{"formula": "the third transition state in the aqueous oxidation of the Ga-P bond of Ga(OH)2(H2O)-PH2 (a cluster model of GaP) by H2O2", "case": "4 further explicit waters, etchant at 1 mol/L, multistep oxidation; at this point: P-O forms, Ga-P breaks, O-O breaks and H transfer", "xc": "B3LYP-D4/C-PCM", "Ga-P distance (bond to the leaving group) [Å]": 2.909, "magnitude of the imaginary frequency [cm-1]": 566}